{"compound": "YSc2Au6", "space_group": "Immm", "system": "gap: HSE06, wavelength: 273, period: 110, width: 33, height: 165", "method": "r²SCAN, with independent particles", "film's refractive index n at 273 nm": 2.52, "film's extinction coefficient k at 273 nm": 2.09}